The reaction O-SiMe2Cl* + O3 → O-SiMeCl(OOOMe)* (oxidant's insertion; following O-H* + SiMe2Cl2 → O-SiMe2Cl* + HCl; the grafted Si is bonded to one O of the surface) on α-cristobalite SiO2(101) with 4.9 single silanols per nm² (1.63 nm² cell) was studied in transition-state theory on ωB97M-V//r2SCAN+rVV10 (remark: not checked against measurements; one determinant describes ozone poorly), where its lg(r/s⁻¹) per free surface site, gas → TS, 1 Torr, 100 °C equals -15.4, its lg(r/s⁻¹) per free surface site, gas → TS, 1 Torr, 200 °C equals -11.9, its lg(r/s⁻¹) per free surface site, gas → TS, 1 Torr, 300 °C equals -9.5 and its lg(r/s⁻¹) per free surface site, gas → TS, 1 Torr, 400 °C equals -7.9.